First-principles data

Crystal  Space group  Case  Method  Remark  Result
amorphous In-Ga-Zn-O (In:Ga:Zn = 1:1:2)  -  In atom (neighbours O at 2.06, 2.12, 2.14 and 2.37 Å; nearest metal Zn at 2.80 Å; 1.93 Å from the defect) with the most spin in its sphere at an O vacancy holding one H (charge 0; as H on metal; the missing O was bonded to 2 Ga and 1 Zn; nearest metals In at 1.9 Å, Zn at 2.2 Å, Ga at 2.7 Å, In at 3.0 Å and Ga at 3.1 Å)  r²SCAN  a learned potential made the glass; it may ionize in a larger cell; this form is never the stable one in HSE06  s-projected atomic spin population (PAW sphere) 0.126 electrons; p component of the local spin magnetization in the PAW sphere 0.073 electrons; d-orbital spin population in the atom's PAW sphere 0.007 electrons
a-SiO2 slab with 4.1 surface OH per nm²  -  MoOCl4 adsorbed on a full inhibitor layer of trimethoxy(propyl)silane (bound by Si(nPr)(OMe)3 + H* → SiC5H13O2* + CH4O; 2.8 per nm²), less one molecule per cell,, surface cell area 1.45 nm²  optB88-vdW//r2SCAN+rVV10  not checked against measurements; one patch of a glass that a learned potential made; the slab has a lower form  energy change on adsorption of the intact molecule (negative if bound) -1.23 eV
cubic gold  Fm-3m  S at an interstitial site  PBEsol  not checked against measurements; may not be converged with the cell's size  site energy of S relative to its most favourable site, E_f − E_f,min 1.34 eV
clean (111) facet of Cu  -  reaction SiH3(NiPr2) → C6H16NSi* + H* (by C-H scission; SiH3(NiPr2) = (diisopropylamino)silane) at a full inhibitor layer of aniline (bound by aniline → C6H6N* + ½ H2; 5.4 per nm²), surface cell area 1.48 nm²  optB88-vdW//r2SCAN+rVV10  not checked against measurements; a surface atom is drawn up, over an unknown barrier; from a constrained structure, not a true saddle  TS energy relative to separated reactants 2.64 eV; surface reaction barrier starting from the adsorbed state 3.23 eV; change in transition-state energy due to the inhibitor (inhibited − uninhibited, most favorable site on each) 2.21 eV
Ti2GaN  P63/mmc  r2SCAN structure  LAK + Boltzmann transport with a constant mean free path  not checked against measurements  [ρ(B) − ρ(0)]/ρ(0) (orbital, B ⊥ J, mean of three axes, Bλ = 100 T nm) 1.3 %; [ρ(B) − ρ(0)]/ρ(0) (orbital, B ⊥ J, mean of three axes, Bλ = 1000 T nm) 36 %; longitudinal orbital MR (three-axis average, field × mean free path = 100 T nm) 0.45 %; longitudinal orbital MR (three-axis average, field × mean free path = 1000 T nm) 10 %
beta-Si3N4  P63/m  interstitial Fe, charge +2, spin 2, about Ci symmetry, nucleus: Si with 4 N at 1.70 to 1.77 Å, 2.83 Å from the atom with the most spin, mean of 2 alike, the higher in isotropic coupling's size of 2 such  DD-PBE0 on HSE06 geometries  -  ∫(ρ↑ − ρ↓) dV over the atom's Voronoi cell -0.001 electrons
amorphous form of InGaZnO4  -  O vacancy holding two H (charge +1; as one H on metal and a hydroxyl; the missing O was bonded to 1 In and 2 Ga; nearest metals Ga at 2.0 Å, Ga at 2.2 Å, In at 2.3 Å, Zn at 2.9 Å and Zn at 3.0 Å)  r²SCAN  not checked against measurements; a learned potential made the glass; it may ionize in a larger cell; this form is never the stable one in HSE06  standard deviation of the full EPR spectrum due to In, Ga and H hyperfine splittings 598.2 mT; overall ESR hyperfine broadening from In, Ga and H nuclei (standard deviation σ, single dominant nucleus excluded) 49.5 mT; spin-density participation ratio normalised to a cell of about 170 atoms 0.044
Co at the coincidence interface of Cu(111) with Ti(0001)  -  one solute atom per 0.66 nm², matched at 4:3 surface cells, rotated by 30°, Ti strained by -0.6% and -0.6%  r²SCAN  not checked against measurements; an idealized interface, with no sites tried inside the Ti; the conductor would break within itself first  impurity segregation energy at the cleaved Ti surface with respect to a substitutional site in the Cu bulk (negative values favour segregation) 0.10 eV
slab model of the orthorhombic Pca21 Hf0.5Zr0.5O2 (111) surface (free-standing, 2 cation layers)  -  clean slab, c as the polar axis, Hf layers alternating with Zr layers  one-shot HSE06 on r2SCAN+rVV10 orbitals and geometries  not checked against measurements  energy of the parent bulk crystal relative to the bulk monoclinic (P21/c) phase 66.1 meV per cation
cubic titanium monocarbide  Fm-3m  Si diffusion by exchange with a vacancy, C-site species + V_C pair, chemical-potential range cut off by elemental precipitation or spontaneous vacancies, stability against other compounds not imposed  RPBE on r2SCAN geometries  the same calculation in r2SCAN missed its lab check; diffusion in real samples may be far faster  Ti-rich activation energy for diffusion via equilibrium vacancies 1.83 eV; C-rich activation energy for diffusion via equilibrium vacancies 2.33 eV
cubic tungsten  Im-3m  under uniaxial compression along [100], all other stress components relaxed  RPBE  -  true stress in compression at 10.9% strain 44.7 GPa; true stress in compression at 12% strain 43.4 GPa; true stress in compression at 14% strain 33.4 GPa
an isolated pair of neutral Na and Al atoms  -  lowest electronic state found  scalar-relativistic r2SCAN  -  highest occupied molecular orbital energy at a separation of 0.1 Å -1.26 eV; highest occupied molecular orbital energy at a separation of 0.125 Å -2.37 eV; highest occupied molecular orbital energy at a separation of 0.15 Å -4.63 eV; highest occupied molecular orbital energy at a separation of 0.2 Å -10.38 eV; highest occupied molecular orbital energy at a separation of 0.25 Å -9.81 eV; highest occupied molecular orbital energy at a separation of 0.3 Å -8.83 eV
gaseous gallium tribromide (GaBr3)  -  Ga atom (bonded to 3 Br), molecule in vacuo  r2SCAN ΔSCF on r2SCAN+rVV10 geometries  its lab check passed, but lacked some of these elements  Ga 2p3/2 BE shift vs. Ga with 3 C neighbors in gaseous Me3Ga 2.59 eV; initial-state part of the Ga 2p3/2 shift (relative to Ga bonded to 3 C in gaseous GaMe3) 2.76 eV; final-state (screening) part of the Ga 2p3/2 shift (relative to Ga bonded to 3 C in gaseous GaMe3) -0.17 eV
wurtzite AlN with Ga on 83.3% of the cation sites  -  stress-free, one quasi-random Ga40Al8N48 cell, uniform polarization reversal through the layered hexagonal structure  r2SCAN+rVV10  -  volume per cation site at the transition state 21.74 Å^3; saddle-point c/a ratio 1.400; calculated VBM–CBM gap (at the transition state) 2.18 eV
free-standing 2H-MoS2 monolayer with Na at the Mo site  -  -  HSE06  such values missed their lab check  (+/0) CTL above the VBM 0.22 eV; (+/0) CTL below the CBM 2.00 eV; absolute (+1/0) transition level (vacuum level = 0) -6.15 eV; (0/-) CTL above the VBM 1.13 eV; (0/-) CTL below the CBM 1.09 eV; absolute (0/-1) transition level (vacuum level = 0) -5.24 eV
the reaction SiH2Br2* → SiHBr2* + H* on Si-terminated C49-TiSi2(021) (axes a < c < b)  -  -  rev-vdW-DF2  not checked against measurements  energy change of the surface reaction, each species adsorbed on its own -1.05 eV
OsSi  Pm-3m  Si on Os's site  PBEsol + dilute-defect thermodynamics with r2SCAN vibrations  not checked against measurements; uses lower magnetic states in which it wasn't relaxed  base-10 logarithm of the equilibrium number of defects per lattice site at 400 °C in the stoichiometric compound -23.0; log₁₀ of the thermal-equilibrium defect concentration per lattice site at 400 °C for an 0.2 at.% Os excess -35.7; log₁₀ of the thermal-equilibrium defect concentration per lattice site at 400 °C for an 0.2 at.% Si excess -10.3
amorphous indium zinc oxide with an atomic In:Zn ratio of 1:3  -  81 O atoms, pristine structure from quench run 1  r²SCAN  not checked against measurements; a learned potential made the glass  standard deviation of per-atom O 1s binding-energy shifts in the initial-state approximation 0.26 eV; initial-state min(E_B) − ⟨E_B⟩ for O 1s -0.76 eV; highest initial-state O 1s binding energy minus the mean for the same atoms 0.66 eV
LuRuGe  Pnma  r2SCAN structure, axes b < a < c  r2SCAN + spin-orbit coupling + Boltzmann transport with a constant mean free path  the same calculation in r2SCAN missed its lab check; so anisotropic that a polycrystal's value can lie far from the mean  low-field ordinary Hall constant at 295 K for a field applied along the a direction (positive if hole-like) 3.89 ×10⁻¹⁰ m³/C; initial slope dρ_H/dB of the ordinary Hall resistivity for B ∥ b at 295 K (negative if electron-like) 6.02 ×10⁻¹⁰ m³/C; ordinary Hall coefficient R_0 in the low-field limit (T = 295 K, H ∥ c, negative for electrons) 4.31 ×10⁻¹⁰ m³/C; orientation-averaged normal Hall coefficient at 295 K (low field, negative for n-type conduction) 4.74 ×10⁻¹⁰ m³/C
O vacancy with added S near the amorphous SiO2/amorphous InGaZnO4 interface (model 2)  -  within non-crystalline InGaZnO4, 3.2 Å from interface no. 1  r²SCAN  one site in one model; not checked against measurements  binding energy of S relative to a free S atom (positive if bound), charge state 0 before and after binding 5.08 eV; binding energy E_b referenced to an isolated S atom, positive for a bound state, for the Fermi level at the conduction band minimum of amorphous InGaZnO4 5.08 eV
t-phase (P42/nmc) ZrO2 with La and Gd dopants on 6.25% and 6.25% of the cation sites and compensating vacancies on 3.12% of the O sublattice  -  unstressed, disorder represented by a single Zr28La2Gd2O62 quasirandom cell  HSE06  not checked against measurements  min(a_pc, b_pc, c_pc) 5.141 Å; intermediate pseudocubic lattice parameter 5.142 Å; longest pseudocubic lattice parameter 5.195 Å
bixbyite In2O3  Ia-3  N on O's site next to a vacancy of In, charge +2, on the In site with 6 O at 2.13 to 2.23 Å, atom: In with 5 O at 2.07 to 2.17 Å, 2.3 Å from the defect  HSE06 ΔSCF on r2SCAN geometries  such values missed their lab check, which had only other elements  In 3d core-level shift relative to the same site in the perfect crystal 1.16 eV; In 3d core-level binding energy shift relative to the average over In sites in the perfect crystal 1.18 eV
tetragonal Os2Al3  I4/mmm  -  TASK  not checked against measurements  S_F, summed over both spins 18.8 Å⁻²; ⟨v_F⟩ 6.80 ×10⁵ m/s; N(E_F) 0.268 states/(eV atom)
W on Hf's site near the interface of amorphous HfO2 on amorphous InGa3Zn2O8  -  0.6 Å into the amorphous HfO2 from interface 2, at a site bonded to 6 O  HSE06  one site in one model; this method missed its lab check  (+2/+1) charge transition level above the a-InGa3Zn2O8 VBM 2.76 eV; thermodynamic transition level (+2/+1), energy below the conduction band minimum of amorphous InGa3Zn2O8 0.10 eV; (+2/+1) charge transition level above the a-HfO2 VBM 2.69 eV; thermodynamic transition level (+2/+1), energy below the conduction band minimum of amorphous HfO2 2.86 eV
SrPd2As2  I4/mmm  r2SCAN structure  r2SCAN + spin-orbit coupling + Boltzmann transport with a constant mean free path  the same calculation in r2SCAN missed its lab check  effective carrier density derived from the magnitude of the averaged Hall coefficient at 295 K 19.2 ×10²² cm⁻³; Hall mobility per nm of mean free path at 295 K 0.218 cm2/V·s
RuCp2 adsorbed on a free monolayer of WSe2  -  0.66 intact molecules per nm²  r2SCAN+rVV10  -  net Bader charge of the adsorbate -0.02 e; shift in the local vacuum level above the surface upon adsorption -0.10 eV
4H-SiC  P63mc  interstitial Si, 4H polytype, charge -1, spin 1/2, about C1 symmetry, nucleus: C with 4 Si at 1.79 to 1.94 Å, 1.85 Å from the atom with the most spin  r2SCAN on HSE06 geometries  this charge is never the stable one  ∫(ρ↑ − ρ↓) dV over the atom's Voronoi cell 0.035 electrons
the reaction AlH3(N(CH3)3)* → AlH3* + N(CH3)3* on Rh(111)  -  -  RPBE//rev-vdW-DF2  it probably has a faster way to split  transition-state energy relative to the adsorbed reactant 1.54 eV; transition-state energy relative to the gas-phase reactant -1.30 eV
Au2ScAl  Fm-3m  r2SCAN structure  LAK + Boltzmann transport with a constant mean free path  the same calculation in r2SCAN missed its lab check  ordinary R_H at 295 K (low-field limit, negative if electron-like) 1.04 ×10⁻¹⁰ m³/C
gallium(III) nitride  -  vacancy on the Ga sublattice, overall spin moment 3 μB when the defect charge is 0, 2 μB when it is -1  HSE06  the spin is unsure; such energies were too low in their lab check  vertical emission energy for radiative capture of an electron by the defect in charge state 0 1.23 eV; Franck-Condon photoionization energy for electron release from charge -1 2.26 eV; vertical photoluminescence energy for hole capture at charge -1 0.95 eV; E_opt (vertical), hole photoionization to the valence band from charge 0 1.98 eV
gas-phase dissociative ionization e⁻ + MoCl3(NCMe) → MoCl2(NCMe)⁺ (rearranged) + Cl + 2 e⁻  -  NCMe: acetonitrile  B2GP-PLYP-D3(BJ)//ωB97X-D3(BJ)  not checked against measurements  thermochemical reaction threshold ΔE(0 K) 10.49 eV
conversion of HCl + Ge(OH)3(OGeF(OH)2) to GeFCl(OH)2 + Ge(OH)4 in water  -  1 M in pure H2O, no dissociation, no explicit solvent waters  LC-ωPBE-D3(BJ)/SMD//B3LYP-D4  checked against only a few measurements  ΔG at 25 °C -27.5 kJ/mol